Calculated properties

We ran DFT (PBEsol) on P on Ga's site in zinc-blende GaAs (space group F-43m) (neutral) (remark: from a small supercell, whose images affect the defect strongly; the force constants are rough) and found that its isotropic on-site force constant of P is 7.4 eV/Å². We ran DFT (PBEsol) on interstitial P in zinc-blende GeSi (space group F-43m) (ordered model, charge +1) (remark: from a small supercell, whose images affect the defect strongly; the force constants are rough) and found that its minimum principal value of the onsite force-constant tensor Φii of the phosphorus atom is 4.4 eV/Å², its on-site force constant of P along the intermediate principal axis is 8.0 eV/Å² and its on-site force constant of P along the stiffest direction is 8.0 eV/Å².